Computed values

r2SCAN+rVV10 predicts that cubic Cs2GeF6(110) grown on cubic CsAu(110) has a work of separation of 0.37 J/m², a shortest distance across of 3.16 Å and an interface dipole of 0.18 eV.